Crystal, Symmetry, Theory, Result
spinel MnCr2O4, -, r²SCAN+U, shear modulus 71 GPa; E-modulus 188 GPa
HgZn2Be2S5, #5, r²SCAN+rVV10, total magnetic moment per atom 0.00 μ_B/atom